DFT results

compound  space group  case  functional  remark  result  experimental value
alpha-PbO2-type tin(IV) oxide(1 1 0) surface  -  3.7 Å thick layer  r2SCAN+D3(BJ)-ATM  -  electron affinity 5.73 eV  SnO2 (P42/mnm): electron affinity 4.8 eV
Ni2AuIn2(1 0 1) surface  P4/mbm  12.0 Å thick layer  r2SCAN  -  work function 4.39 eV  -
Al4TiO8  C2/m  Pb substitutional on Al (Pb_Al) (4-fold site), substituted fraction x = 1/12  GW (G0W0 from r2SCAN)  -  computed gap between filled and empty levels 1.888 eV  -
CuCoGaO4  Imma  Rh substitutional on Co (Rh_Co), substituted fraction x = 1/4  r2SCAN  not the ground state; doubtful  lattice constant a 5.859 Å; lattice constant b 5.895 Å; lattice constant c 8.377 Å; mean distance from the doped site to its 4 nearest neighbours 2.018 Å; change in volume per atom 1.679 %  -
Ge5Si2C  Cm  neutral vacancy on the Ge sublattice (V_Ge) (site 2 of 5), 32-atom host supercell  r2SCAN+SOC  -  density of states within about 0.4 eV of the Fermi level 0.161 states/eV per atom  -
C15 ScIr2  -  Lu substitutional on Sc (Lu_Sc), substituted fraction x = 1/8  PBEsol  -  density of states within about 0.4 eV of the Fermi level 0.781 states/eV per atom  -
PdNi3GeSi(11-20) surface  P3m1  7.9 Å thick layer  vdW-DF-cx  -  density of states within about 0.2 eV of the Fermi level 0.624 states/eV per atom  -
SrRu4Sb12  Im-3  In substitutional on Sb (In_Sb), substituted fraction x = 1/24  BEEF-vdW  doubtful: it includes the strain energy of another functional's geometry  substitution energy 0.86 eV  -